| Compound | Space group | Functional | Remark | Reciprocal of the direction-averaged inverse hole effective mass [m_e] |
|---|---|---|---|---|
| SnHfTe₂Se₂ | No. 5 | PW91 | doubtful | 0.705 |